hexagonal GdInO3(11-20) with a cubic SiGe(110) overlayer was studied in r2SCAN+rVV10, where its W_sep equals 1.46 J/m2, its shortest nearest-neighbour distance across the interface equals 1.64 angstrom and its interface dipole potential equals 1.00 eV. Within HSE06+SOC, the interface of Si with Si0.65625Ge0.28125Sn0.0625 (substrate: Si0.75Ge0.25(110)) is found to have an E_c(Si0.65625Ge0.28125Sn0.0625) - E_c(Si) of 0.092 eV, an E_v(Si) - E_v(Si0.65625Ge0.28125Sn0.0625) of -0.402 eV, a calculated E_g(Si) of 1.052 eV and a calculated E_g(Si0.65625Ge0.28125Sn0.0625) of 0.742 eV. Within r2SCAN with hybrid band edges, amorphous Ga0.8La0.2O1.5 on 4H-SiC (remark: a learned potential made the glass; this method failed a lab check: barrier for electrons) is found to have an E_c(Ga0.8La0.2O1.5) - E_c(4H-SiC) of -0.463 eV. Within r2SCAN+rVV10, cubic Rb2O(111) with a tetragonal TiH2(101) overlayer (remark: this method failed a lab check: work of separation) is found to have a W_sep of 0.42 J/m2. Within r2SCAN with HSE06 band edges, a-Al2O3 with a crystalline V3AlN4 overlayer (remark: a learned potential made the glass; doubtful) is found to have a Φ_Bp of 4.928 eV. the NiP/SiGe(110) metal-semiconductor junction was studied in r2SCAN with HSE06 band edges (remark: this method failed its lab check), where its Φ_Bn equals 0.77 eV and its Φ_Bp equals 0.27 eV. a hexagonal BaAgSb(0001)/monoclinic Ta2O5(100) stack was studied in r2SCAN+rVV10 with HSE06 band edges, where its E_v(BaAgSb) - E_v(Ta2O5) equals 4.93 eV and its E_c(BaAgSb) - E_c(Ta2O5) equals 0.60 eV. hexagonal CdSe(10-10) with a tetragonal HfSiS(001) overlayer was studied in r2SCAN+rVV10, where its shortest nearest-neighbour distance across the interface equals 2.95 angstrom and its interface dipole potential equals -0.14 eV. Within HSE06+SOC, the interface of In0.75Al0.25As0.9375Sb0.0625 with InAs (substrate: InAs(110)) is found to have an E_c(InAs) - E_c(In0.75Al0.25As0.9375Sb0.0625) of -0.257 eV, an E_v(In0.75Al0.25As0.9375Sb0.0625) - E_v(InAs) of -0.007 eV, a calculated E_g(In0.75Al0.25As0.9375Sb0.0625) of 0.564 eV and a calculated E_g(InAs) of 0.300 eV. Within r2SCAN+rVV10, rhombohedral MgPSe3(0001) with a tetragonal BaCu2O2(100) overlayer is found to have a W_sep of 0.49 J/m2, a shortest nearest-neighbour distance across the interface of 2.32 angstrom and an interface dipole potential of -1.74 eV. Within r2SCAN+rVV10, half-Heusler HoNiSb(100) with a tetragonal TiAlN2(001) [rock salt (100)] overlayer is found to have a shortest nearest-neighbour distance across the interface of 1.90 angstrom and an interface dipole potential of -1.95 eV. Within r2SCAN+rVV10, cubic InAs(111)A with a rhombohedral Ca2PI(0001) overlayer is found to have a W_sep of 0.42 J/m2, a shortest nearest-neighbour distance across the interface of 2.85 angstrom and an interface dipole potential of 0.82 eV. Within r2SCAN+rVV10 with HSE06 band edges, Fm-3m NbN(100) on F-43m SiC(100) (remark: this method failed a lab check: a barrier's change between two metals on one substrate) is found to have a Φ_Bn of 1.01 eV and a Φ_Bp of 1.22 eV. Within r2SCAN+rVV10, the Pd(001)–Mg-terminated KMgF3(001) (cubic perovskite structure) interface is found to have an equilibrium interfacial distance d_0 of 2.55 angstrom. cubic LaAlO3(110) with an orthorhombic perovskite YScO3(100) overlayer was studied in r2SCAN+rVV10, where its W_sep equals 3.23 J/m2, its shortest nearest-neighbour distance across the interface equals 1.93 angstrom and its interface dipole potential equals -0.48 eV. Within DFT (r2SCAN), the Rh3Te2/O-terminated diamond(100) metal-semiconductor junction is found to have an interfacial energy γ of -1.56 J/m2. the TiP/6H-SiC(000-1) metal-semiconductor junction was studied in DFT (r2SCAN), where its interfacial energy γ equals 2.27 J/m2. orthorhombic InGaN2(110) [wurtzite (10-10)] with an orthorhombic PtSi(011) overlayer was studied in r2SCAN+rVV10 with HSE06 band edges (remark: this method failed a lab check: a barrier's change between two metals on one substrate), where its Φ_Bn equals -0.23 eV and its Φ_Bp equals 1.82 eV. Ba(110) on WC-ended W2C(110) (ζ-Fe2N structure) was studied in r2SCAN+rVV10, where its W_sep equals 2.43 J/m2, its interfacial work of adhesion (bounded above by 2γ of the metal) equals 0.80 J/m2, its contact angle equals 0 deg and its equilibrium interfacial distance d_0 equals 1.88 angstrom. CaSi on β-Ga2O3(-201) was studied in DFT (r2SCAN), where its interfacial energy γ equals -3.97 J/m2. Within DFT (r2SCAN), the ZrPd3/Ge(100) metal-semiconductor junction is found to have an interfacial energy γ of 0.94 J/m2. a hexagonal MoS2(0001)/rhombohedral KNdS2(0001) stack was studied in r2SCAN+rVV10 with HSE06 band edges (remark: 4f levels left out), where its E_v(MoS2) - E_v(KNdS2) equals -0.86 eV and its E_c(MoS2) - E_c(KNdS2) equals -2.48 eV. Within r2SCAN+rVV10, Pm-3m TbHg(100) on I4/mcm Nb5Si3(100) is found to have a W_sep of 3.07 J/m2, a shortest nearest-neighbour distance across the interface of 2.73 angstrom and a V_CPD of -0.97 eV. Within r2SCAN+rVV10 with HSE06 band edges, an orthorhombic BiNbO4(110)/monoclinic LaNbO4(110) stack is found to have an E_v(BiNbO4) - E_v(LaNbO4) of 0.07 eV and an E_c(BiNbO4) - E_c(LaNbO4) of -1.05 eV.